Calculations on the etch step (*Si)2(*SiH)SnH + HCl(g) → (*Si)2SnHCl + *SiH2 (HCl breaking the Sn-Si dimer bond; Sn in place of the reacting Si atom) on hydrogen-passivated Si(100)-2×1 surface with one hydrogen atom on each dimer atom (supercell cross-section 1.18 nm²) with r2SCAN+rVV10 yield a difference in outward supercell dipole between the transition state and the starting surface (TS minus surface) of -0.46 e Å, a Hirshfeld charge of the reacting Sn in the TS of 0.29 e, a Hirshfeld charge of the reacting Si in the TS of 0.11 e, a Hirshfeld charge of the reacting Cl in the TS of -0.25 e, a Hirshfeld charge of the reacting H in the TS of -0.04 e and a shift in the cell's outward dipole moment in the adsorbed-product state, referenced to the surface before the step of -0.30 e Å.
With r2SCAN+rVV10, we obtain for the etch step (*Ge)Si(OH)3 + H2O(g) → *GeH + Si(OH)4(g) (H2O breaking the last Si-Ge back bond; once the site has reacted with 2 H2O) on Si₀.₅Ge₀.₅(100)-2×1 with one H saturating the dangling bond of each dimer atom (Si site with initial Si-O bond lengths of 1.63, 1.64 and 1.64 Å and Si-Ge of 2.39 Å, cleavage of the 2.39 Å bond, 1.22 nm² surface cell) (remark: may include the relief of strain in an etched pit; one random arrangement of the alloy) a change in outward dipole moment per cell after the reaction step and removal of any gaseous product, relative to the surface before the step of 0.05 e Å.
With r2SCAN+rVV10, we obtain for the etch step (*Ge)2(*GeH)GeH + F(g) → (*Ge)2(*GeH)Ge• + HF(g) (F• taking H) on Ge(100)-(2×1), with one H on each dimer atom (1.28 nm² cell) a change in outward dipole moment per cell after the reaction step and removal of any gaseous product, relative to the surface before the step of -0.02 e Å.
With r2SCAN+rVV10, we obtain for the etch step (*N)2(*NH)Si(OH) + HF(g) → (*N)(*NH)SiF(OH) + *NH (HF breaking the Si-N back bond (to *N)) on (0001)-oriented β-Si₃N₄ covered by OH and NH species at respective areal densities of 6.0 and 6.0 per nm² (supercell cross-section 1.50 nm²) (remark: the surface is metastable, as it has a lower form) a shift in the cell's outward dipole moment in the adsorbed-product state, referenced to the surface before the step of 0.18 e Å.